Computed values

At the r²SCAN ΔSCF on r²SCAN+rVV10 geometries level, a surface Hf atom (bonded to 5 O; 1.6 Å below the adsorbate-free surface's top heavy atom) beside the adsorbed product of the step O-H* + (O)2Hf(NEtMe)2* → (O)3Hf(NEtMe)* + HNEtMe (earlier: Hf(NEtMe)4 binds at O-H and loses NEtMe as HNEtMe, then the grafted group loses NEtMe as HNEtMe to another O-H) on hydroxylated monoclinic HfO2 (-111) facet with 2.3 terminal OH and 2.3 μ-OH groups per nm² (at a coverage of 0.76/nm²) (remark: its lab check passed, but had no case like this; the product may have lower forms; less sure for a transition metal in a compound) shows a XPS chemical shift of Hf 4f7/2 from the substrate component of 0.01 eV, an initial-state part of BE(Hf 4f7/2) − BE(substrate Hf 4f7/2) of -0.16 eV and a relaxation contribution to the Hf 4f7/2 chemical shift with respect to the substrate peak of 0.17 eV.